## third transition state in the aqueous cleavage of the Si-N bond of Si(NH2)2F-NHSiH3 (a cluster model of silicon nitride) by HF2⁻ with NH4⁺, 3 further explicit waters, etchant at 1 mol/L, its parts already together, associative path; at this point: Si-O forms
ωB97M-V/SMD//B3LYP-D4 results
Wiberg bond index of the Si–N bond to the leaving group: 0.77
q_IAO(central Si): 1.89 e
leaving N atom charge (IAO): -1.20 e
Wiberg index for the partially formed Si-O bond: 0.09

## fourth transition state in the aqueous cleavage of the Si-N bond of Si(NH2)F2-N(SiH3)2 (a cluster model of silicon nitride) by HF with HCl, 3 further explicit waters, etchant at 1 mol/L, its parts already together, associative path; at this point: H transfer
ωB97M-V/SMD//B3LYP-D4 results
Wiberg bond index of the Si–N bond to the leaving group: 0.43
q_IAO(central Si): 1.91 e
leaving N atom charge (IAO): -1.10 e

## sixth intermediate in the aqueous cleavage of the Si-N bond of Si(NH2)3-N(SiH3)2 (a cluster model of silicon nitride) by HF with H3PO4, 3 further explicit waters, etchant at 1 mol/L, its parts already together, associative path; at this point: adduct
ωB97M-V/SMD//B3LYP-D4 results
Wiberg bond index of the Si–N bond to the leaving group: 0.62
q_IAO(central Si): 1.72 e
leaving N atom charge (IAO): -1.32 e

## the fifth intermediate in the aqueous cleavage of the Si-N bond of Si(NH2)2(OH)-NHSiH3 (a cluster model of silicon nitride) by H3PO4, 6 further explicit waters, etchant at 1 mol/L, associative path; at this point: adduct
ωB97M-V/SMD//B3LYP-D4 results
Wiberg bond index of the Si–N bond to the leaving group: 0.46
q_IAO(central Si): 1.76 e
leaving N atom charge (IAO): -0.94 e

## the second transition state in the aqueous cleavage of the Si-N bond of Si(NH2)2F-N(SiH3)2 (a cluster model of silicon nitride) by H3PO4 with H3O⁺, 3 further explicit waters, etchant at 1 mol/L, its parts already together, associative path; at this point: H transfer
ωB97M-V/SMD//B3LYP-D4 results
Wiberg bond index of the Si–N bond to the leaving group: 0.79
q_IAO(central Si): 1.83 e
leaving N atom charge (IAO): -1.31 e

## third intermediate in the aqueous cleavage of the Si-N bond of Si(NH2)3-N(SiH3)2 (a cluster model of silicon nitride) by H2O2 (keeping its O-O bond), 3 further explicit waters, etchant at 1 mol/L, associative path; at this point: adduct
ωB97M-V/SMD//B3LYP-D4 results
Wiberg bond index of the Si–N bond to the leaving group: 0.60
q_IAO(central Si): 1.68 e
leaving N atom charge (IAO): -1.32 e

## first intermediate in the aqueous cleavage of the Si-N bond of Si(NHSiH3)(NH2)2-NH2 (a cluster model of silicon nitride) by HF with H3PO4, 3 further explicit waters, etchant at 1 mol/L, its parts already together, associative path; at this point: adduct
ωB97M-V/SMD//B3LYP-D4 results
Wiberg bond index of the Si–N bond to the leaving group: 0.44
q_IAO(central Si): 1.74 e
leaving N atom charge (IAO): -0.76 e
Wiberg bond order of the new Si–O bond: 0.62

## first transition state in the aqueous cleavage of the Si-N bond of Si(NHSiH₃)(NH₂)₂-NH₂ (a cluster model of silicon nitride) by HF₂⁻ with NH₄⁺, 3 further explicit waters, etchant at 1 mol/L, its parts already together, associative path; at this point: Si-F forms
ωB97M-V/SMD//B3LYP-D4 results
Wiberg bond index of the Si–N bond to the leaving group: 0.54
q_IAO(central Si): 1.75 e
leaving N atom charge (IAO): -0.78 e
Wiberg index for the partially formed Si-F bond: 0.13

## the first transition state in the aqueous cleavage of the Si-N bond of SiF2-NH in the ring SiF2NH(SiH2NH)3 (a cluster model of silicon nitride) by HF with H3O⁺, 3 further explicit waters, etchant at 1 mol/L, its parts already together, associative path; at this point: Si-F forms and 2 H transfers
ωB97M-V/SMD//B3LYP-D4 results
Wiberg bond index of the Si–N bond to the leaving group: 0.80
q_IAO(central Si): 1.94 e
leaving N atom charge (IAO): -1.20 e
Wiberg index for the partially formed Si-F bond: 0.14

## sixth transition state in the aqueous cleavage of the Si-N bond of Si(NH2)2(OH)-NHSiH3 (a cluster model of silicon nitride) by H3PO4, 4 further explicit waters, etchant at 1 mol/L, associative path; at this point: Si-N breaks
ωB97M-V/SMD//B3LYP-D4 results
Wiberg bond index of the Si–N bond to the leaving group: 0.10
q_IAO(central Si): 1.83 e
leaving N atom charge (IAO): -1.00 e

## third intermediate in the aqueous cleavage of the Si-N bond of Si(NHSiH3)(NH2)2-NHSiH3 (a cluster model of silicon nitride) by HF2⁻ with NH4⁺, 3 further explicit waters, etchant at 1 mol/L, its parts already together, associative path; at this point: adduct
ωB97M-V/SMD//B3LYP-D4 results
Wiberg bond index of the Si–N bond to the leaving group: 0.62
q_IAO(central Si): 1.79 e
leaving N atom charge (IAO): -1.16 e

## fourth first-order saddle point for hydrolytic rupture of the Si-N bond of the Si(NH₂)₃-N(SiH₃)₂ cluster (a model of silicon nitride), assisted by H₃PO₄, in aqueous solution, 3 further explicit waters, etchant at 1 mol/L, associative path; at this point: Si-O forms
ωB97M-V/SMD//B3LYP-D4 results
Wiberg bond index of the Si–N bond to the leaving group: 0.76
q_IAO(central Si): 1.75 e
leaving N atom charge (IAO): -1.33 e
Wiberg index for the partially formed Si-O bond: 0.07

## first TS in the Si-N bond-breaking reaction of H₂F₃⁻(aq) with the SiCN model cluster Si(CH₃)(OH)₂-NHSiH₃, 3 further explicit waters, etchant at 1 mol/L, associative path; at this point: Si-F forms
ωB97M-V/SMD//B3LYP-D4 results
Wiberg bond index of the Si–N bond to the leaving group: 0.55
q_IAO(central Si): 1.78 e
leaving N atom charge (IAO): -0.96 e
Wiberg index for the partially formed Si-F bond: 0.20

## TS2 of acidic (H₃O⁺) aqueous hydrolysis of the Si–N bond, SiF₃–N(SiH₃)₂ Si3N4 model cluster, no further explicit waters, etchant at 1 mol/L, associative path; at this point: Si-N breaks and H transfer
ωB97M-V/SMD//B3LYP-D4 results
Wiberg bond index of the Si–N bond to the leaving group: 0.06
q_IAO(central Si): 2.19 e
leaving N atom charge (IAO): -1.18 e

## fifth transition state in the aqueous cleavage of the Si-N bond of Si(NH2)F2-NHSiH3 (a cluster model of silicon nitride) by F⁻ with NH4⁺, 3 further explicit waters, etchant at 1 mol/L, its parts already together, associative path; at this point: Si-N breaks
ωB97M-V/SMD//B3LYP-D4 results
Wiberg bond index of the Si–N bond to the leaving group: 0.07
q_IAO(central Si): 1.98 e
leaving N atom charge (IAO): -1.01 e

## SiF₃-NHSi(CH₃)₃ cluster model of SiCN at the fourth transition state of its aqueous Si-N bond cleavage by HF₂⁻, 3 further explicit waters, etchant at 1 mol/L, associative path; at this point: Si-N breaks and H transfer
ωB97M-V/SMD//B3LYP-D4 results
Wiberg bond index of the Si–N bond to the leaving group: 0.04
q_IAO(central Si): 2.04 e
leaving N atom charge (IAO): -1.01 e

## first intermediate in the aqueous cleavage of the Si-N bond of SiF₃-NHSi(NH₂)₃ (a cluster model of silicon nitride) by F⁻, 3 further explicit waters, etchant at 1 mol/L, associative path; at this point: adduct
ωB97M-V/SMD//B3LYP-D4 results
Wiberg bond index of the Si–N bond to the leaving group: 0.78
q_IAO(central Si): 1.99 e
leaving N atom charge (IAO): -1.20 e

## fifth transition state in the aqueous cleavage of the Si-N bond of Si(NHSiH3)(NH2)2-NHSiH3 (a cluster model of silicon nitride) by two HF, 3 further explicit waters, etchant at 1 mol/L, its parts already together, associative path; at this point: H transfer
ωB97M-V/SMD//B3LYP-D4 results
Wiberg bond index of the Si–N bond to the leaving group: 0.45
q_IAO(central Si): 1.80 e
leaving N atom charge (IAO): -0.92 e